First-principles data

[DD-RSH-CAM] As2Se3 (C2/m, #12), lanthanum atom occupying an arsenic lattice site (La_As), on the 4i site with 3 Se neighbours at a mean 2.47 Å: distance from the La atom to its nearest neighbour, Se (charge 0) = 3.01 Å, displacement of the La atom from the lattice site (charge 0) = 0.98 Å